* molybdenum cobalt boride MoCoB [P-62m]: TPSS magnetization M 0.10 μB per atom
* TiVP2S6 [C2]: PBE+D3(BJ) (remark: doubtful) magnetization M 0.10 μB per atom
* CsCl-type iron rhodium, (1 1 0) slab, 8.4 Å film: r²SCAN magnetization M 2.17 μB per atom
* FeGa intermetallic [Pm-3m], (1 1 0) slab, 8.1 Å film: r²SCAN magnetization M 1.33 μB per atom